Simulation summary

zinc oxide (ZnO) was studied in BLYP, where its total-energy difference E − E_P42/mnm equals -16.74 meV atom⁻¹.
Within EAM (force field), fcc tantalum is found to have a total-energy difference E − E_P42/mnm of 96.49 meV atom⁻¹.
Within PET-OMat-S (machine-learned potential), trigonal nickel bromide (NiBr₂) [P3̄m1, no. 164] (1T-type starting structure, octahedral coordination) (remark: doubtful: it includes the strain energy of another functional's geometry) is found to have a total-energy difference E − E_P42/mnm of -99.06 meV atom⁻¹.
Within MACE-MPA-0 (machine-learned potential), wurtzite beryllium oxide is found to have a total-energy difference E − E_P42/mnm of 4.27 meV atom⁻¹.